First-principles data

InEt3 adsorbed on bare Cu(111) (0.67 intact molecules per nm²) was studied in rev-vdW-DF2 (remark: at best metastable, as a reacted form is lower in r2SCAN+rVV10), where its shortest In-Cu bond length between adsorbate and surface equals 2.83 Å.